Simulation summary

compound & symmetry & case & theory & result \\
\hline
ZrTi6Ge4 & R-3m & (0001) surface, 7.0 Å film & r²SCAN & mean distance to the nearest neighbour 2.697 Å; distance between the film's outermost nuclei 5.567 Å; shortest distance between two atoms 2.665 Å \\
ScPt5Si & P4/mmm, #123 & - & r²SCAN & volume 15.6 Å³/atom \\